* bare Ru(0001) surface, surface Ru atom (bonded to 9 Ru, and to Sn of the adsorbate; level with the adsorbate-free surface's top heavy atom) beside reacted Sn(NMe2)4 (split into C6H18N3Sn (on Ru) and C2H6N (on Ru)), adsorbate coverage of 0.99 per nm²: r²SCAN ΔSCF on r²SCAN+rVV10 geometries (remark: its lab check passed, but had no case like this; other products may be lower) core-level Ru 3d5/2 binding energy (from the Fermi level, calibrated to one measured line) 279.63 eV, core-level Ru 3d5/2 binding-energy shift (relative to the substrate's own line) -0.36 eV, initial-state part of the Ru 3d5/2 shift (relative to the substrate's own line) -0.37 eV, final-state (screening) part of the Ru 3d5/2 shift (relative to the substrate's own line) 0.01 eV
* pristine RuAl (110) facet, Ru atom (in C12H13Ru; bonded to 7 C, and to 2 Al and Ru of the surface) of reacted (benzene)(1,3-cyclohexadiene)ruthenium (split into C12H13Ru (on Al and Ru) and H (on Ru)), adsorbate coverage of 1.00 per nm²: r²SCAN ΔSCF on r²SCAN+rVV10 geometries (remark: its lab check passed, but had no case like this; its calibration, in a metal, may not carry over; other products may be lower; less sure for a transition metal in a compound) core-level Ru 3d5/2 binding energy (from the Fermi level, calibrated to one measured line) 279.84 eV